| formula | space group | system | theory | volume [Å³ per atom] |
|---|---|---|---|---|
| Au3BaSr | Amm2 | at 2 GPa | DFT-r2SCAN | 28 |
| Rb2KCu3Bi2 | R-3m | - | DFT-r2SCAN | 32 |